DFT results

amorphous Ga2O3, Ga atom (neighbours O at 1.89, 1.94, 1.95 and 2.05 Å; H at 1.62 Å; nearest metal Ga at 2.73 Å; 1.62 Å from the defect) at interstitial H (charge -1; as H on metal; nearest metals Ga at 1.6 Å, Ga at 2.0 Å, Ga at 2.7 Å, Ga at 2.8 Å and Ga at 3.2 Å) / HSE06 ΔSCF on r2SCAN geometries (remark: not checked against measurements; a learned potential made the glass; usually not the lowest form at this charge; without the cell's charged background, about 0.2 eV higher per unit of positive charge) / Ga 2p chemical shift in binding energy, referenced to the average of all Ga sites in the defect-free film -0.19 eV
amorphous In-Ga-Zn-O (In:Ga:Zn = 1:1:2), Ga atom (neighbours O at 1.80, 1.82 and 1.86 Å; H at 1.68 Å; nearest metal Zn at 2.88 Å; 1.68 Å from the defect) at an O vacancy holding one H (charge +1; as H on metal; the missing O was bonded to 1 In, 1 Ga and 2 Zn; nearest metals Zn at 1.9 Å, Ga at 1.9 Å, In at 2.2 Å, Zn at 2.4 Å and In at 3.4 Å) / r2SCAN ΔSCF (remark: not checked against measurements; a learned potential made the glass; without the cell's charged background, about 0.2 eV higher per unit of positive charge) / Ga 2p chemical shift in binding energy, referenced to the average of all Ga sites in the defect-free film 0.02 eV
wurtzite GaN (P63mc, hexagonal), complex of an In atom occupying a Ga lattice site and a N vacancy, charge +1, atom: Ga with 3 N at 1.92 to 1.93 Å, 2.0 Å from the defect / PBEsol ΔSCF on r2SCAN geometries (remark: such values missed their lab check, which had only other elements) / Ga 2p BE shift vs. pristine crystal 0.72 eV
amorphous In-Ga-Zn-O (In:Ga:Zn = 3:1:1), Ga atom (with a share of the trapped electrons; neighbours O at 1.92, 1.93 and 1.99 Å; nearest metal In at 2.96 Å; 1.58 Å from the defect) at an O vacancy (charge 0; the missing O was bonded to 2 In and 1 Ga; nearest metals Ga at 1.6 Å, In at 1.9 Å, In at 2.6 Å, In at 3.5 Å and In at 3.7 Å) / LAK ΔSCF on r2SCAN geometries (remark: not checked against measurements; a learned potential made the glass; it may ionize in a larger cell) / Ga 2p chemical shift in binding energy, referenced to the average of all Ga sites in the defect-free film -0.48 eV
amorphous gallium-zinc oxide (1:2 Ga:Zn), Ga atom (neighbours O at 1.91, 1.93, 1.93, 1.96 and 1.97 Å; nearest metal Zn at 2.77 Å; 3.17 Å from the defect) at interstitial H (charge +1; as a hydroxyl; nearest metals Zn at 2.5 Å, Zn at 2.5 Å, Zn at 2.7 Å, Zn at 2.9 Å and Zn at 3.2 Å) / HSE06 ΔSCF on r2SCAN geometries (remark: not checked against measurements; a learned potential made the glass; includes a lasting rearrangement of the glass; without the cell's charged background, about 0.2 eV higher per unit of positive charge) / Ga 2p chemical shift in binding energy, referenced to the average of all Ga sites in the defect-free film -0.14 eV
amorphous Al2O3 on amorphous In3GaZn2O8, Ga atom (bonded to 5 O at 1.91 to 2.12 Å; 1.0 Å into the amorphous In3GaZn2O8 from the interface) in a stack / HSE06 ΔSCF (remark: atoms' shifts narrowly missed their lab check; one small model of the interface) / ΔBE(Ga 2p) vs. the amorphous In3GaZn2O8 interior mean 0.39 eV
amorphous gallium-zinc oxide (1:1 Ga:Zn), metal with a share of the trapped electrons at interstitial H (charge -1; with two electrons trapped on metals) / HSE06 ΔSCF on r2SCAN geometries (remark: not checked against measurements; a learned potential made the glass; without the cell's charged background, about 0.2 eV higher per unit of positive charge; some sites may ionize in a larger cell; most sites include a lasting rearrangement of the glass; most sites are probably less stable than at charge +1) / Ga 2p XPS binding-energy shift from the element's average in the defect-free film (mean over 6 Ga-occupied sites) -0.47 eV / Ga 2p BE shift vs. the defect-free film's Ga mean (lowest of 6 Ga sites) -1.00 eV / highest Ga 2p core-level shift among 6 Ga sites, relative to the mean Ga 2p binding energy of the defect-free film -0.15 eV / Zn 2p XPS binding-energy shift from the element's average in the defect-free film (mean over 10 Zn-occupied sites) -0.24 eV / Zn 2p BE shift vs. the defect-free film's Zn mean (lowest of 10 Zn sites) -0.79 eV / highest Zn 2p core-level shift among 10 Zn sites, relative to the mean Zn 2p binding energy of the defect-free film 0.43 eV
amorphous Ga-Zn oxide (Ga:Zn = 5:1), Ga atom (with a share of the trapped electrons; neighbours O at 1.94, 1.96, 1.96 and 1.98 Å; nearest metal Ga at 2.58 Å; 1.76 Å from the defect) at an O vacancy (charge 0; the missing O was bonded to 2 Ga and 1 Zn; nearest metals Ga at 1.6 Å, Ga at 1.8 Å, Zn at 2.5 Å, Ga at 3.0 Å and Ga at 3.3 Å) / r2SCAN ΔSCF (remark: not checked against measurements; a learned potential made the glass) / Ga 2p chemical shift in binding energy, referenced to the average of all Ga sites in the defect-free film -0.32 eV